Computed values

formula; space group; case; functional; remark; result
AgNaSe; P4/nmm, No. 129; -0.75% biaxial strain in the (001) plane; MACE-MPA-0 (machine-learned potential); -; volume 22.1 A^3/atom
KBa3Ru2O9; P63/mmc; -; MACE-MPA-0 (machine-learned potential); without LO-TO splitting; ω_max(Γ) 740 cm⁻¹